DFT results

We ran r²SCAN on In2IrO5 (C2/m) and found that its net magnetic moment is 0.00 μB per atom.
When Ba6Si (P21/c) is calculated with r²SCAN, the formation energy is -0.19 eV per atom.
When RbKZrCl3F3 (P-3) is calculated with r²SCAN, the volume is 26.2 Å³ per atom.
We ran r2SCAN+DMFT at 600 K with a fixed double counting on CoNi3B2 (Fmm2) (double counting: fixed, bands: r2scan, kelvin: 600) and found that its magnetic ions' share of the states at the poorer edge of the gap by DMFT, taken as 0 if there is no gap or a wide band sets it is 0.00 %.